First-principles data

## zinc-blende silicon carbide, carbon antisite on the silicon site complexed with a hydrogen interstitial defect (C(Si)–H(i)), 3C polytype, charge 0, C3v symmetry
PBEsol at r2SCAN's lattice results
bond length H-C (the shortest at the defect): 1.113 Å
mean distance from C to 3 C neighbours (for the defect's C): 1.563 Å